First-principles data

HSE06 with spin–orbit coupling gives holes in monoclinic Bi2AgS3Cl (P2_1/m, #11) a highest power factor over relaxation time (300 K) of 36 ×10¹⁰ W/(m K² s), a highest power factor over relaxation time (600 K) of 71 ×10¹⁰ W/(m K² s) and a highest power factor over relaxation time (900 K) of 94 ×10¹⁰ W/(m K² s).
r2SCAN with spin–orbit coupling gives holes in tetragonal SrLiN (P4_2/mmc, #131) (remark: The undoped crystal's own electrons and holes change the coefficient by 10 μV/K or more up to 10¹⁸ per cm³ at 600 K and up to 10¹⁹ at 900 K, and the second set's often at heavier doping and lower temperature too. Those values, of which some even have their sign reversed, hang on the gap, and on giving electrons and holes the same relaxation time. r2SCAN usually makes a gap too narrow. HSE06 gives these bands a gap of 1.14 eV) a highest power factor over relaxation time (300 K) of 6.4 ×10¹⁰ W/(m K² s), a highest power factor over relaxation time (600 K) of 16 ×10¹⁰ W/(m K² s) and a highest power factor over relaxation time (900 K) of 27 ×10¹⁰ W/(m K² s).
r2SCAN with spin–orbit coupling gives holes in trigonal Zn2Cu2Ca3P4 (P-3m1, #164) (remark: The undoped crystal's own electrons and holes change the coefficient by 10 μV/K or more up to 10¹⁸ per cm³ at 300 K, up to 10¹⁹ at 600 K and up to 10²⁰ at 900 K, and the second set's often at heavier doping and lower temperature too. Those values hang on the gap, and on giving electrons and holes the same relaxation time. r2SCAN usually makes a gap too narrow. HSE06 gives these bands a gap of 0.64 eV) a highest power factor over relaxation time (300 K) of 6.9 ×10¹⁰ W/(m K² s), a highest power factor over relaxation time (600 K) of 13 ×10¹⁰ W/(m K² s) and a highest power factor over relaxation time (900 K) of 18 ×10¹⁰ W/(m K² s).
r2SCAN with spin–orbit coupling predicts that electrons in PrOBr (P4/nmm) has a highest power factor over relaxation time (300 K) of 31 ×10¹⁰ W/(m K² s), a highest power factor over relaxation time (600 K) of 76 ×10¹⁰ W/(m K² s) and a highest power factor over relaxation time (900 K) of 100 ×10¹⁰ W/(m K² s).
r2SCAN with spin–orbit coupling gives conduction-band electrons in tetragonal AlNaSi (P4/nmm, #129) (remark: The undoped crystal's own electrons and holes change the coefficient by 10 μV/K or more up to 10²⁰ per cm³ at 300 K, up to 10²⁰ at 600 K and up to 10²⁰ at 900 K, and the second set's often at heavier doping and lower temperature too. Those values, of which some even have their sign reversed, hang on the overlap, and on giving electrons and holes the same relaxation time. r2SCAN can close a real gap. HSE06 gives these bands no gap) a highest power factor over relaxation time (300 K) of 3.0 ×10¹⁰ W/(m K² s), a highest power factor over relaxation time (600 K) of 13 ×10¹⁰ W/(m K² s) and a highest power factor over relaxation time (900 K) of 26 ×10¹⁰ W/(m K² s).
r2SCAN with spin–orbit coupling predicts that conduction-band electrons in monoclinic metaboric acid (P2_1/c, #14) has a highest power factor over relaxation time (300 K) of 3.2 ×10¹⁰ W/(m K² s), a highest power factor over relaxation time (600 K) of 11 ×10¹⁰ W/(m K² s) and a highest power factor over relaxation time (900 K) of 22 ×10¹⁰ W/(m K² s).
r2SCAN with spin–orbit coupling gives holes in orthorhombic calcium gallate (Pna2_1, #33) (remark: The holes are so heavy that they may hop rather than move in bands, which the calculation assumes) a highest power factor over relaxation time (300 K) of 4.9 ×10¹⁰ W/(m K² s), a highest power factor over relaxation time (600 K) of 5.0 ×10¹⁰ W/(m K² s) and a highest power factor over relaxation time (900 K) of 5.0 ×10¹⁰ W/(m K² s).
HSE06 with spin–orbit coupling gives conduction-band electrons in rhombohedral ZrBa4O6 (R-3c, #167) (remark: The electrons are so heavy that they may hop rather than move in bands, which the calculation assumes) a highest power factor over relaxation time (300 K) of 13 ×10¹⁰ W/(m K² s), a highest power factor over relaxation time (600 K) of 18 ×10¹⁰ W/(m K² s) and a highest power factor over relaxation time (900 K) of 21 ×10¹⁰ W/(m K² s).